Simulation summary

Formula  System  Method  Remark  Result
Sc-doped wurtzite AlN with Sc on 25% of cation sites  (0001) film, εxx = εyy = -3%, single SQS cell (Al₃₆Sc₁₂N₄₈), single ferroelectric domain  r2SCAN+rVV10  not checked against measurements  elastic tensor component C11 367 GPa; elastic tensor component C12 177 GPa; elastic tensor component C13 136 GPa; elastic tensor component C33 330 GPa; elastic tensor component C44 85 GPa
wz-AlN containing Mg and Zr at overall cation-site fractions of 25% and 25%, with the dopants arranged in unbroken columns along [0001]  single-domain configuration, supercell of Al₂₄Mg₁₂Zr₁₂N₄₈, σij = 0 for all components  LDA  not checked against measurements  elastic tensor component C11 281 GPa; elastic tensor component C12 152 GPa; elastic tensor component C13 125 GPa; elastic tensor component C33 190 GPa; elastic tensor component C44 99 GPa
polar orthorhombic (Pca21) ZrO2 with Gd on 6.25% of the cation sites and compensating vacancies on 1.56% of the O sites  (111) film at 0% biaxial strain, one quasi-random Zr30Gd2O63 cell, single domain, axis 1 the long one and 3 along the polarization as counted from fluorite  r2SCAN+rVV10  not checked against measurements  elastic tensor component C11 352 GPa; elastic tensor component C22 378 GPa; elastic tensor component C33 383 GPa; elastic tensor component C23 132 GPa; elastic tensor component C13 115 GPa; elastic tensor component C12 147 GPa
HfO₂:Sn (Pca2₁, Sn on 3.12% of cation sites)  unstressed, one Hf₃₁SnO₆₄ special quasi-random structure, single-domain, long axis labelled 1, positive 3 along the polarization relative to the fluorite parent phase  r2SCAN  not checked against measurements  elastic tensor component C11 368 GPa; elastic tensor component C22 414 GPa; elastic tensor component C33 406 GPa; elastic tensor component C23 130 GPa; elastic tensor component C13 101 GPa; elastic tensor component C12 140 GPa
Sc-substituted polar orthorhombic HfO₂ with Sc on 6.25% of cation sites and 1.56% of the O sites vacant to compensate it  ε_biax = +2%, (001) film, one Hf₃₀Sc₂O₆₃ SQS, monodomain, axes: 1 long, 3 along P (P = 0 in fluorite)  PBEsol  not checked against measurements  elastic tensor component C11 265 GPa; elastic tensor component C22 357 GPa; elastic tensor component C33 350 GPa; elastic tensor component C23 109 GPa; elastic tensor component C13 78 GPa; elastic tensor component C12 84 GPa
selenium-substituted ZnO in the wurtzite structure at an anion-site concentration of 8.33%  single-domain configuration, supercell of Zn₄₈O₄₄Se₄, σij = 0 for all components  r2SCAN+rVV10  not checked against measurements  elastic tensor component C11 193 GPa; elastic tensor component C12 118 GPa; elastic tensor component C13 107 GPa; elastic tensor component C33 217 GPa; elastic tensor component C44 35 GPa
wurtzite AlN with Sr on 4.17% of the cation sites and Ti on 4.17% of the cation sites  stress-free, one quasi-random Al44Sr2Ti2N48 cell, single domain  PBEsol  not checked against measurements  elastic tensor component C11 337 GPa; elastic tensor component C12 135 GPa; elastic tensor component C13 112 GPa; elastic tensor component C33 308 GPa; elastic tensor component C44 99 GPa
ZnO (wurtzite), Li content 4.17% and Sc content 4.17% of cation sites  zero stress, one Zn₄₄Li₂Sc₂O₄₈ special quasirandom structure (SQS), single-domain  r2SCAN  not checked against measurements  elastic tensor component C11 199 GPa; elastic tensor component C12 121 GPa; elastic tensor component C13 107 GPa; elastic tensor component C33 199 GPa; elastic tensor component C44 38 GPa